[DD-PBE0 on HSE06 geometries] alpha-Al2O3 (R-3c), Si on Al's site next to a vacancy of Al, charge -1, spin 1/2, about C1 symmetry, nucleus: Al with 6 O at 1.86 to 1.94 Å, 1.89 Å from the atom with the most spin (remark: the isotropic part lacks core polarization): ²⁷Al isotropic hyperfine coupling constant = -20.1 MHz, ²⁷Al anisotropic hyperfine constant b (A∥ = a + 2b) = 1.14 MHz